Simulation summary

When an yttrium–yttrium defect pair (Y_{Zr}–Y_{Zr}) in baddeleyite (ZrO₂) (charge -1, spin 1/2, about C1 symmetry) is calculated with r2SCAN on HSE06 geometries (remark: this charge is never the stable one), the total oxygen spin population is 1.04 electrons, the total yttrium spin population is -0.01 electrons and the total zirconium spin population is -0.03 electrons.

We ran DD-PBE0 on HSE06 geometries on zinc at the yttrium position in cubic Y₂O₃ (charge +2, spin 3/2, on the Y site with 6 O at a mean 2.28 Å, about C3 symmetry) (remark: a lower, rearranged state exists; the ground state is unsure) and found that its total oxygen spin population is 3.06 electrons, its total yttrium spin population is -0.06 electrons and its total zinc spin population is -0.01 electrons.

When yttrium at the titanium position in anatase (TiO₂) (charge 0, spin 1/2, about C2v symmetry) is calculated with DD-PBE0 on HSE06 geometries (remark: a lower, rearranged state exists), the total oxygen spin population is 1.05 electrons, the total titanium spin population is -0.05 electrons and the total yttrium spin population is 0.00 electrons.

When palladium at the zinc position in ZnO (charge 0, spin 1, about Cs symmetry) is calculated with PBEsol on HSE06 geometries, the total oxygen spin population is 0.70 electrons, the total palladium spin population is 1.21 electrons and the total zinc spin population is 0.08 electrons.

We ran r2SCAN on HSE06 geometries on zinc at the titanium position in antiferrodistortive SrTiO₃ (charge -1, spin 1/2, about C1 symmetry) (remark: this charge is never the stable one; some of the distortion may be the host's own) and found that its total oxygen spin population is 1.02 electrons, its total strontium spin population is -0.01 electrons, its total titanium spin population is -0.04 electrons and its total zinc spin population is 0.03 electrons.